compound & case & theory & remark & result \\
\hline
bare W(110) slab & reaction MoO2(acac)2 → MoO(acac)2* + O* (MoO2(acac)2 = bis(acetylacetonato)dioxomolybdenum) at a full inhibitor layer of butanethiol (bound by BuSH → C4H9S* + ½ H2; 6.1 per nm²), less one molecule per cell,, 1.48 nm² cell & r2SCAN+rVV10 & not checked against measurements; the inhibitors move aside, over an unknown barrier; the reference layer relaxed to a lower form; the top may be a constrained point on the way into the layer & transition-state energy (relative to the separated reactants) 2.25 eV; shift of the transition-state energy by the inhibitor (inhibited less uninhibited surface, each at its best site) 8.51 eV \\
amorphous HfO2 with 6.7 OH per nm² & reaction O-[C3H9Si]* + LaCp3 → O-La(C5H5)2* + [C3H9Si]C5H5 (LaCp3 = tris(cyclopentadienyl)lanthanum) at a full inhibitor layer of (dimethylamino)trimethylsilane (bound by SiMe3(NMe2) + H* → SiC3H9* + C2H7N; 2.5 per nm²), less one molecule per cell,, 1.19 nm² cell & ωB97M-V//r2SCAN+rVV10 & not checked against measurements; a spectator ligand has slipped on or left its metal; one patch of a glass that a learned potential made & transition-state energy (relative to the separated reactants) 1.14 eV; activation barrier (from the adsorbed state) 2.62 eV \\
bare TiN(100) surface & reaction [C4H9S]* + RuCpEt(CO)2 → [C4H9S]Ru(C5H5)Et(CO)* + CO (RuCpEt(CO)2 = dicarbonyl(cyclopentadienyl)(ethyl)ruthenium) at a full inhibitor layer of butanethiol (bound by BuSH → C4H9S* + ½ H2; 5.6 per nm²), less one molecule per cell,, 1.78 nm² cell & r2SCAN+rVV10 & not checked against measurements; a higher saddle may lie on the way; from a constrained structure, not a true saddle; the reference layer relaxed to a lower form & transition-state energy (relative to the separated reactants) 2.85 eV \\
bare Cu(111) slab & reaction RuO4 → RuO4* (between the inhibitors) at a full inhibitor layer of thiophene (bound by thiophene → C4H3S* + ½ H2; 4.7 per nm²), 1.48 nm² cell & rev-vdW-DF2//r2SCAN+rVV10 & not checked against measurements; the inhibitors move aside, over an unknown barrier; the top may be a constrained point on the way into the layer & transition-state energy (relative to the separated reactants) -0.23 eV \\
bare Ru(0001) slab & reaction Ru(tmm)(CO)3 → Ru(tmm)(CO)2* + CO* (Ru(tmm)(CO)3 = tricarbonyl(trimethylenemethane)ruthenium) at a full inhibitor layer of diethyl disulfide (bound by Et2S2 → 2 C2H5S*; 2.5 per nm²), 1.57 nm² cell & rev-vdW-DF2//r2SCAN+rVV10 & not checked against measurements; from a constrained structure, not a true saddle; the inhibitors move aside, over an unknown barrier; the top may be a constrained point on the way into the layer & transition-state energy (relative to the separated reactants) 0.75 eV; shift of the transition-state energy by the inhibitor (inhibited less uninhibited surface, each at its best site) 4.09 eV \\
amorphous Al$_{2}$O$_{3}$ surface with an OH density of 7.2 nm⁻² & reaction O-H* + GaCl3 → O-GaCl2* + HCl at a full inhibitor layer of aniline (bound by aniline + OH* → C6H6N* + H2O; 4.5 per nm²), less one molecule per cell,, 1.11 nm² cell & r2SCAN+rVV10 & not checked against measurements; one patch of a glass that a learned potential made; the slab has a lower form & transition-state energy (relative to the separated reactants) -0.37 eV; activation barrier (from the adsorbed state) 0.90 eV; shift of the transition-state energy by the inhibitor (inhibited less uninhibited surface, each at its best site) 0.60 eV; reaction energy (from the separated reactants to the adsorbed products) -0.77 eV; reaction energy (from the separated reactants to the separated products) -0.29 eV \\
amorphous SiO$_{2}$ surface with an OH density of 4.1 nm⁻² & reaction O-[C3H9Si]* + Ni(dmap)2 → O-Ni(dmap)* + [C3H9Si]dmap (Ni(dmap)2 = bis(1-dimethylamino-2-propoxo)nickel) at a full inhibitor layer of (dimethylamino)trimethylsilane (bound by SiMe3(NMe2) + H* → SiC3H9* + C2H7N; 2.8 per nm²), less one molecule per cell,, 1.45 nm² cell & r2SCAN+rVV10 & not checked against measurements; one patch of a glass that a learned potential made; the slab has a lower form & transition-state energy (relative to the separated reactants) 1.85 eV; activation barrier (from the adsorbed state) 2.78 eV; reaction energy (from the separated reactants to the separated products) 1.50 eV \\